Computed values

With PBEsol, we obtain for the band of the symmetric C-H stretch of CH3 bonded to N (6 modes per cell) at the reacting site after the step O-H* + Mo(NMe2)4 → O-Mo(NMe2)3* + HNMe2 on OH-terminated α-cristobalite SiO2(101) with 4.9 single Si-OH groups per nm² (1.6 nm² cell) (remark: not checked against measurements; the product may have lower forms; rough, from few k-points) an IIR per cell (in-plane, x + y) of 370 km/mol.